antimony-tellurium-selenium glass (13 at.% Sb, 49 at.% Te and 38 at.% Se) / r²SCAN with HSE06's shift (remark: a learned potential made the glass) / refractive index (1550 nm) 4.328
germanium-tellurium-selenium glass (26 at.% Ge, 40 at.% Te and 34 at.% Se) / r²SCAN with HSE06's shift (remark: a learned potential made the glass) / refractive index (1550 nm) 3.153
amorphous Sb17Ge7Te76 / r²SCAN with HSE06's shift (remark: a learned potential made the glass) / refractive index (1550 nm) 4.952
germanium-tellurium-selenium glass (39 at.% Ge, 7 at.% Te and 54 at.% Se) / r²SCAN with HSE06's shift (remark: a learned potential made the glass) / refractive index (1550 nm) 2.831
germanium-arsenic-selenium-sulfur glass (40 at.% Ge, 13 at.% As, 23 at.% Se and 24 at.% S) / r²SCAN with HSE06's shift (remark: a learned potential made the glass) / refractive index (1550 nm) 3.011
tin-antimony-tellurium glass (9 at.% Sn, 23 at.% Sb and 68 at.% Te) / r²SCAN with HSE06's shift (remark: a learned potential made the glass) / refractive index (1550 nm) 5.062
germanium-antimony-selenium glass (35 at.% Ge, 13 at.% Sb and 52 at.% Se) / r²SCAN with HSE06's shift (remark: a learned potential made the glass) / refractive index (1550 nm) 3.322
amorphous Ge35S65 / r²SCAN with HSE06's shift (remark: a learned potential made the glass) / refractive index (1550 nm) 2.127
germanium-antimony-selenium glass (22 at.% Ge, 18 at.% Sb and 60 at.% Se) / r²SCAN with HSE06's shift (remark: a learned potential made the glass) / refractive index (1550 nm) 2.963
germanium-tellurium-selenium glass (20 at.% Ge, 53 at.% Te and 27 at.% Se) / r²SCAN with HSE06's shift (remark: a learned potential made the glass) / refractive index (1550 nm) 3.441
amorphous Sb31Ge29Te27Se13 / r²SCAN with HSE06's shift (remark: a learned potential made the glass) / refractive index (1550 nm) 4.906
germanium-antimony-tellurium-selenium glass (18 at.% Ge, 52 at.% Sb, 20 at.% Te and 10 at.% Se) / r²SCAN with HSE06's shift (remark: a learned potential made the glass) / refractive index (1550 nm) 5.374
germanium-antimony-selenium-sulfur glass (5 at.% Ge, 58 at.% Sb, 9 at.% Se and 28 at.% S) / r²SCAN with HSE06's shift (remark: a learned potential made the glass) / refractive index (1550 nm) 4.540
amorphous Ge46Te28Se26 / r²SCAN with HSE06's shift (remark: a learned potential made the glass) / refractive index (1550 nm) 4.155
amorphous Ge32Se44S24 / r²SCAN with HSE06's shift (remark: a learned potential made the glass) / refractive index (1550 nm) 2.320
amorphous Si25Sb10As7Se58 / r²SCAN with HSE06's shift (remark: a learned potential made the glass) / refractive index (1550 nm) 2.472